rSCAN gives rhombohedral HfTiC2 [R-3m] a near-Fermi-level density of states (DOS, window half-width ≈ 0.4 eV) of 0.138 states/eV per atom.
GGA-PBEsol gives the Ga_Ni defect in tetragonal Fe2CoNi2 [I4/mmm] (substituted fraction x = 1/10) a near-Fermi-level density of states (DOS, window half-width ≈ 0.4 eV) of 1.107 states/eV per atom, a spin polarization near the Fermi level of -23.25 %, a total magnetization of the cell of 35.88 μ_B and a maximum spin magnetic moment on a single atom of 2.443 μ_B.
GGA-PBE predicts that the neutral Ga_Mn defect in cubic MnGa4 [Im-3m] (30-atom supercell) has a near-Fermi-level density of states (DOS, window half-width ≈ 0.4 eV) of 0.418 states/eV per atom, a spin polarization near the Fermi level of 7.99 %, a total magnetization of the cell of 2.011 μ_B and a maximum spin magnetic moment on a single atom of 1.165 μ_B.
GGA-PBE gives monoclinic HfTiSi4 [P2/c] a near-Fermi-level density of states (DOS, window half-width ≈ 0.4 eV) of 0.320 states/eV per atom.
DFT-LDA predicts that Se substituting for P in LaFe4P12 [Im-3] (1 in 24) (remark: doubtful) has a near-Fermi-level density of states (DOS, window half-width ≈ 0.4 eV) of 0.171 states/eV per atom.
GGA-PBE gives Si7C [P-43m] a near-Fermi-level density of states (DOS, window half-width ≈ 0.4 eV) of 0.086 states/eV per atom.
GGA-PBEsol gives orthorhombic SiSn [Ama2] a near-Fermi-level density of states (DOS, window half-width ≈ 0.4 eV) of 0.400 states/eV per atom.
GGA-PBEsol predicts that the neutral In_Ti defect in trigonal Ti2InN3 [P-3m1] (24-atom supercell) has a near-Fermi-level density of states (DOS, window half-width ≈ 0.4 eV) of 0.278 states/eV per atom.
AM05 gives monoclinic Bi2P2Te2S [P2/m] a near-Fermi-level density of states (DOS, window half-width ≈ 0.4 eV) of 0.364 states/eV per atom.
PW91 predicts that the Ge_Al defect (next to 8 Al and 4 Mo) in tetragonal NbMoAl6 [P4/mmm] (substituted fraction x = 1/24) has a near-Fermi-level density of states (DOS, window half-width ≈ 0.4 eV) of 0.385 states/eV per atom.
DFT-LDA predicts that the N_C defect (next to 4 Hf and 2 V) in orthorhombic VHf2NbC4 [Pmmm] (N doping level: 25%) has a near-Fermi-level density of states (DOS, window half-width ≈ 0.4 eV) of 0.479 states/eV per atom.
GGA-PBEsol gives cubic BaPtP [P2_13] a near-Fermi-level density of states (DOS, window half-width ≈ 0.4 eV) of 0.398 states/eV per atom.
DFT-LDA gives NiPt2Pd3Si3 [Amm2] a near-Fermi-level density of states (DOS, window half-width ≈ 0.4 eV) of 0.224 states/eV per atom.
GGA-PBE predicts that NbWS2Se2 [P-6m2] (remark: doubtful) has a near-Fermi-level density of states (DOS, window half-width ≈ 0.4 eV) of 0.391 states/eV per atom.
GGA-PBE predicts that hexagonal HfZr5 [P6/mmm] has a near-Fermi-level density of states (DOS, window half-width ≈ 0.4 eV) of 0.948 states/eV per atom.
TPSS predicts that tetragonal MoGeSi [I4mm] has a near-Fermi-level density of states (DOS, window half-width ≈ 0.4 eV) of 0.164 states/eV per atom.
revPBE predicts that Mo substituting for Nb in TiNbCo4 [F-43m] (1 in 4) has a near-Fermi-level density of states (DOS, window half-width ≈ 0.4 eV) of 1.470 states/eV per atom, a spin polarization near the Fermi level of -9.83 % and a maximum spin magnetic moment on a single atom of 0.412 μ_B.
GGA-PBEsol predicts that Ta3S2O2 [Pm] has a near-Fermi-level density of states (DOS, window half-width ≈ 0.4 eV) of 0.341 states/eV per atom.
GGA-PBE predicts that an ultrathin sheet of WVSeS3 has a near-Fermi-level density of states (DOS, window half-width ≈ 0.4 eV) of 0.465 states/eV per atom.
DFT-LDA predicts that Zr substituting for Ti in TiMo [Pm-3m] (1 in 16) has a near-Fermi-level density of states (DOS, window half-width ≈ 0.4 eV) of 1.498 states/eV per atom.
optB86b-vdW predicts that α-scandium has a near-Fermi-level density of states (DOS, window half-width ≈ 0.4 eV) of 1.698 states/eV per atom.
GGA-PBEsol predicts that the neutral V_Y defect (next to 12 Al and 4 Y) in tetragonal LaY3Al8 [P-4m2] (24-atom supercell) has a near-Fermi-level density of states (DOS, window half-width ≈ 0.4 eV) of 0.528 states/eV per atom.
GGA-PBEsol gives the neutral V_Sc defect (site 1 of 3) in tetragonal Sc6GaAlC2 [P4/mmm] (30-atom supercell) a near-Fermi-level density of states (DOS, window half-width ≈ 0.4 eV) of 0.496 states/eV per atom.
GGA-PBEsol predicts that rhombohedral TiTaCN [R3m] has a near-Fermi-level density of states (DOS, window half-width ≈ 0.4 eV) of 0.325 states/eV per atom.
DFT-LDA gives the Sc_Ta defect in trigonal TaMoS2Se2 [P3m1] (substituted fraction x = 1/4) a near-Fermi-level density of states (DOS, window half-width ≈ 0.4 eV) of 0.282 states/eV per atom.
GGA-PBEsol predicts that orthorhombic WTiGe2 [Pmm2] has a near-Fermi-level density of states (DOS, window half-width ≈ 0.4 eV) of 0.468 states/eV per atom.
r²SCAN+D3(BJ) gives the P_Te defect (3-fold site) in rhombohedral In3Te4 [R-3m] (substituted fraction x = 1/16) (remark: doubtful: the average over energy may be far from the value at the Fermi level itself, and can even change the other way) a near-Fermi-level density of states (DOS, window half-width ≈ 0.4 eV) of 0.207 states/eV per atom.
r2SCAN meta-GGA gives trigonal HfZr3Mn8 [P3m1] a near-Fermi-level density of states (DOS, window half-width ≈ 0.4 eV) of 0.854 states/eV per atom, a spin polarization near the Fermi level of 19.38 % and a maximum spin magnetic moment on a single atom of 2.224 μ_B.
GGA-PBEsol gives TiFe [Pm-3m] a near-Fermi-level density of states (DOS, window half-width ≈ 0.4 eV) of 0.402 states/eV per atom.
GGA-PBEsol gives the neutral Si_i defect in orthorhombic CoNi3Si8 [Cmmm] (24-atom supercell) a near-Fermi-level density of states (DOS, window half-width ≈ 0.4 eV) of 0.291 states/eV per atom.
RPBE predicts that orthorhombic Nb2WCN2 [Amm2] has a near-Fermi-level density of states (DOS, window half-width ≈ 0.4 eV) of 0.170 states/eV per atom.
GGA-PBE gives InSn3 [I4/mmm] a near-Fermi-level density of states (DOS, window half-width ≈ 0.4 eV) of 0.489 states/eV per atom, a Γ-point frequency of the computational cell's topmost phonon branch of 103.4 1/cm, a directionally averaged bare plasma frequency of 9.337 eV, a free-carrier plasma energy in the ab plane of 9.161 eV, a c-axis Drude plasma frequency of 9.681 eV and a ⟨ρλ⟩ (orientational average) of 7.834 10⁻¹⁶ Ω m².